First-principles data

Task: estimate the GGA-PBEsol result for the (11-20) surface of CrMoCN (space group P3m1) (7.0 Å film).
Answer: work function 4.16 eV

Q: What does r2SCAN+SOC give for a Se substitutional on Te in Cu2NiZnTe4 (space group I-42m, No. 121) (site fraction 1/16) (remark: doubtful: it includes the strain energy of another functional's geometry)?
A: The substitution energy is -0.32 eV.

Q: What does GGA-PBEsol give for CaPb2SnTe3S (space group Pm, No. 6)?
A: The volume is 30.7 Å³ per atom.

Q: What does vdW-DF-cx give for a Mg substitutional on Pt (next to 3 Pt and 3 Te) in Pt2Te3 (space group C2/m, No. 12) (site fraction 1/12) (remark: doubtful: it includes the strain energy of another functional's geometry)?
A: The substitution energy is -0.03 eV.

Q: What does SevenNet-0 (machine-learned potential) give for a Ga substitutional on B (next to 5 B and 1 C) in B13C2 (space group R-3m, No. 166) (site fraction 1/52)?
A: The substitution energy is 1.84 eV.

Q: What does PET-OMAD-S (machine-learned potential) give for ordered PbSi1.5Ge2.5 (space group Imm2, No. 44)?
A: The bulk modulus is 58 GPa.

Q: What does HSE12s give for a Mg substitutional on Ag (site 1 of 3) in Sc6IrAg5 (space group Immm, No. 71) (site fraction 1/10)?
A: The density of states within about 0.4 eV of the Fermi level is 0.583 states/eV per atom.

Task: estimate the WC result for TaV5C6 (space group C2/m, No. 12).
Answer: density of states within about 0.4 eV of the Fermi level 0.555 states/eV per atom

Q: What does r²SCAN give for MnFe2Co9 (space group P4/mmm, No. 123)?
A: The lattice constant a is 2.504 Å and the lattice constant c is 21.55 Å.

Task: estimate the GGA-PBEsol result for an In substitutional on Fe in Rb3FeO3 (space group C2/m, No. 12) (site fraction 1/4).
Answer: substitution energy 0.08 eV

Q: What does TM give for the (110) surface plane of ScAuAg (space group I4mm, No. 107) (9.9 Å slab) (remark: doubtful: it includes the strain energy of another functional's geometry)?
A: The surface energy is 1.45 J/m².

Q: What does RS-DDH give for a neutral As vacancy (site 3 of 4) in Al4B3P3As4 (space group R3m) (56-atom cell) (remark: doubtful: the step to a band edge, which was taken from another method's bands, may not hold here)?
A: The calculated gap between filled and empty levels is 0.000 eV.